Si: the Si(001) surface with 1 F, 1 Ge and 1 H added, and 1 Si removed, structure 5c8536 by r2SCAN -> energy referenced to the starting point -0.42 eV